First-principles data

r2SCAN predicts that a free-standing 1.17 nm thick (10-10) film of Ru [P63/mmc] (10 atomic layers, both faces Ru-terminated and cut 0.78 Å above the next layer, with 8.7 O atoms/nm² adsorbed in an ordered layer on the top face) (remark: not checked against measurements; magnetic here, unlike the bulk, perhaps spuriously) has an oxygen adsorption energy ΔE_ads per adatom (referenced to ½ O2, negative if favorable, without zero-point correction) of -2.63 eV.

PBEsol gives wurtzite ZnO with Mg on 33.3% of the cation sites ((0001) film at -2% biaxial strain, one quasi-random Zn32Mg16O48 cell, single domain) (remark: not checked against measurements) a C11 of 203 GPa, a C12 of 124 GPa, a C13 of 108 GPa, a C33 of 233 GPa and a C44 of 35 GPa.

dielectric-dependent range-separated hybrid r²SCAN predicts that free-standing monolayer antimonene (buckled honeycomb) (remark: such values missed their lab check) has an absolute valence band edge energy on the vacuum scale of -5.63 eV.

r2SCAN gives an In atom (bonded to 6 O; 2.86 Å from the defect) at interstitial H (charge +1; as a hydroxyl; nearest metals Ga at 2.4 Å, Zn at 2.6 Å, In at 2.6 Å, Ga at 2.7 Å and Zn at 2.9 Å) in amorphous In-Ga-Zn oxide (In:Ga:Zn = 1:3:2) (remark: not checked against measurements; a learned potential made the glass; without the cell's charged background, about 0.2 eV higher per unit of positive charge; with the core hole its sign may differ) a ΔE_B(In 1s, initial state) with respect to the pristine-film In average of -0.24 eV and an initial-state ΔBE(In 1s) vs. the same atom without the defect of 0.28 eV.

RPBE//PBE0-D3(BJ) predicts that the gas-phase reaction CF3C(O)CCOH → OHCCCO + CF3 (remark: not checked against measurements) has an enthalpy of reaction at 298 K of 221.1 kJ/mol.

transition-state theory on RPBE//r²SCAN+rVV10 predicts that the etch step CH3F(g) → CH3 (on 1 O) + F (on 1 Hf) (CH3F breaking its C-F bond) on clean monoclinic HfO2(-111) surface (1.31 nm^2 surface supercell) (remark: not checked against measurements) has a log10 of the rate per vacant site in s⁻¹ for barrier crossing from the gas phase, 1 Torr and 25 °C of -24.1, a log10 of the rate per vacant site in s⁻¹ for barrier crossing from the gas phase, 1 Torr and 250 °C of -13.1 and a log10 of the rate per vacant site in s⁻¹ for barrier crossing from the gas phase, 1 Torr and 600 °C of -7.0.

r²SCAN ΔSCF on HSE06 geometries predicts that an O atom (bonded to 1 Ge at 1.72 Å and 1 Al at 1.78 Å with an angle of 164°; 1.4 Å into the amorphous Al2O3 from the interface) in a stack of Al2O3/Ge(001) (remark: atoms' shifts narrowly missed their lab check; one small model of the interface) has an O 1s core-level shift with respect to the mean binding energy in the a-Al2O3 interior of -0.91 eV.

rev-vdW-DF2//r²SCAN+rVV10 gives the reaction Ru(PhEt)(Et-chd) → Ru(PhEt)* + Et-chd (Ru(PhEt)(Et-chd) = (1-ethyl-1,4-cyclohexadiene)(ethylbenzene)ruthenium) at a full inhibitor layer of (dimethylamino)trimethylsilane (bound by SiMe3(NMe2) + H* → SiC3H9* + C2H7N; 0.7 per nm²) on methylated amorphous SiO2 (a model of SiOCH), with 2.8 Si-CH3 and 1.4 OH per nm² (1.45 nm² cell) (remark: not checked against measurements; one patch of a glass that a learned potential made; the slab may have a lower form) an overall energy change of reaction from isolated reactants to isolated products of 3.31 eV.